Compound; Space group; System; Method; Calculated band-gap energy [eV]
TeP2O6F2; P-3; -; HSE06+D3; 5.1
Ga2AlBN4; P-42m; -0.75% biaxial strain in the (001) plane; PBEsol+D3; 2.8
strontium rhodium silicide (SrRhSi6); P4/mmm, No. 123; with the lattice vectors of SrRhAl6; HSE12s; 0.0
BaSrLaTaO6; Cm, No. 8; -; HSE06 hybrid DFT; 5.2
CaLuNi2As2; P-3m1; -; DFT-LDA; 0.0
lithium nitride (LiN3); R-3m, No. 166; -; HSE06 hybrid DFT; 5.1
Na3AgF3Br; Pm-3m, No. 221; -; WC; 1.6
NaSrTeI; R3m, No. 160; with the lattice vectors of NaCaTeI; mTASK; 4.2